Calculated properties

Ge2S3Se, two-dimensional structure, lattice fixed to that of Sn2S3Se / PBEsol (remark: doubtful) / mean electron mass 0.35 m_e
AlGa5As6 (P3m1, no. 156) / LDA / mean electron mass 0.04 m_e
HgZn5S4Se2 (Cm), +1% biaxial strain in the (001) plane / PBE+D3 / mean electron mass 0.13 m_e
GeSi3O8 (Pmmm), at 10 GPa / PBEsol / mean electron mass 0.46 m_e
wurtz-stannite Cu2MgSiSe4, under uniaxial strain of -4.5% in the [100] direction / LDA / mean electron mass 0.11 m_e
TiHfPb2O6 (Fm-3m, no. 225), under uniaxial strain of +2.4% in the [110] direction / mBJ / mean electron mass 1.13 m_e
Mo2S3Se (C2/m, no. 12), (100) plane strained biaxially by +0.8% / GFN1-xTB (tight binding) / mean electron mass 0.90 m_e
Zn3Cd3S5Se (P3m1, no. 156), under uniaxial strain of +3% in the [11-20] direction / LDA / mean electron mass 0.11 m_e
wurtzite ZnTe / r2SCAN / mean electron mass 0.12 m_e; vs lab value: ZnTe (F-43m): electron mass 0.116 m_e (magneto-optical)
MoW3S8 (Imm2, no. 44), (010) plane strained biaxially by +1% / PBE (remark: doubtful) / mean electron mass 0.59 m_e
ScIn3O6 (R32, no. 155) / PBEsol / mean electron mass 0.27 m_e
anatase HfO2 (I41/amd), +1% biaxial strain in the (001) plane / PBEsol / mean electron mass 0.57 m_e
GeSi5N8 (Pm, no. 6), (001) plane strained biaxially by -1.5% / PBEsol (remark: doubtful) / mean electron mass 0.78 m_e
HgMg2Te3 (I-4m2, no. 119) / revPBE / mean electron mass 0.12 m_e
SnGe2O6 (C2, no. 5), lattice fixed to that of SnSi2O6 / vdW-DF-cx / mean electron mass 0.45 m_e
AlScO3 (R32, no. 155), under uniaxial strain of +1% in the [0001] direction / vdW-DF (remark: doubtful) / mean electron mass 2.00 m_e
ScInBi2O6 (R3) / LDA / mean electron mass 0.77 m_e
SbFeO3 (R3m, no. 160) / revTPSS / mean electron mass 2.50 m_e
Ge3Si3N8 (P-6, no. 174) / PBE / mean electron mass 0.36 m_e
Al2GaScN4 (Cm, no. 8) / PBEsol / mean electron mass 0.29 m_e
BiAgCs2F6 (Fm-3m, no. 225) / SCAN / mean electron mass 0.76 m_e
TiSiO4 (C2, no. 5) / WC (remark: doubtful) / mean electron mass 1.92 m_e
ZnMgCl4 (P2/m, no. 10) / PBE+D3(BJ) / mean electron mass 0.47 m_e
Li2NbTaO6 (R3) / PW91 (remark: doubtful) / mean electron mass 2.72 m_e
GaAlIn4N6 (Cm, no. 8) / PBE+D4 / mean electron mass 0.07 m_e
VBiPb2O6 (Amm2, no. 38) / WC / mean electron mass 0.73 m_e
SiGe (Imm2, no. 44), ε_biax = +1% in the (010) plane, all other strains zero / r2SCAN / mean electron mass 0.26 m_e
B8N7Sb (Fmm2) / vdW-DF-cx / mean electron mass 0.36 m_e
CdMg5O6 (Cm, no. 8), lattice fixed to that of Mg5ZnO6 / LDA / mean electron mass 0.34 m_e
Al2AsSb (P-4m2, no. 115) / revPBE / mean electron mass 0.11 m_e
Mn2OS (P-4m2, no. 115) / PBEsol (remark: doubtful) / mean electron mass 1.20 m_e
O3-RhNaO2, (0001) plane strained biaxially by -1.5% / PBEsol / mean electron mass 0.79 m_e